{"compound": "Ge1 K1 La1 S4", "space_group": "P2_1, no. 4", "method": "the study of doping limits (r²SCAN, against HSE06's band edges)", "n-type doping limit below the conduction band minimum [eV]": 0.96}